Computed values

Sr8Ca (I4/mmm), (001) surface, 11.8 Å film / BEEF-vdW / calculated band gap: 0.00 eV
BaSrCrO4 (No. 11), (1 1 0) face, 8.0 Å thin film / HSEsol / calculated band gap: 2.78 eV
FeCoPt6 (No. 225) / PBEsol+SOC / calculated band gap: 0.00 eV
CaYAuAg (F-43m), (110) surface, 10.1 Å film / vdW-DF-C09 / calculated band gap: 0.00 eV